DFT results

[DFT-r2SCAN] monoclinic Ir₂La₆O (P2₁/c): modulus of elasticity in shear = 20 GPa, tensile modulus = 52 GPa